DFT results

Crystal & Space group & Theory & Remark & Magnetic moment per atom [Bohr magnetons per atom] & experiment \\
\hline
hexagonal iridium trisilicide (IrSi$_3$) & P6$_3$mc, #186 & optB86b-vdW & - & 0.00 & - \\
V2CAs & P63/mmc & revTPSS & - & 0.00 & - \\
layered perovskite distrontium ruthenate & I4/mmm, #139 & PBE0 & in its own antiferromagnetic order & 0.00 & - \\
cubic Fe$_2$MnGa & Fm-3m, #225 & LAK & - & 2.38 & - \\
CaCu5-type LaNi5 & P6/mmm & r²SCAN0 & - & 0.03 & - \\
α-manganese(II) sulfide & - & rev-vdW-DF2 & in its own antiferromagnetic order & 0.00 & - \\
hexagonal La$_5$Ge$_3$ & P6$_3$/mcm, #193 & optB86b-vdW & - & 0.00 & - \\
CuSiO$_3$·H$_2$O dioptase & - & HSE06+D3 & in its own antiferromagnetic order & 0.00 & - \\
CrAs & Pnma & SCAN & in its own antiferromagnetic order & 0.00 & CrAs (zincblende, F-43m): saturation moment per atom 1.5 μB (film, 300 K, epitaxial on GaAs(001), field in plane, SQUID magnetometry) \\
Rh2VSn & I4/mmm & PBE & - & 0.32 & - \\
orthorhombic titanium monoboride (TiB) & Pnma, #62 & vdW-DF3-opt2 & - & 0.00 & - \\
hexagonal Ce$_7$Ni$_3$ & P6$_3$mc, #186 & r²SCAN+D3 & it relaxed far from the starting structure; in its own antiferromagnetic order & 0.00 & - \\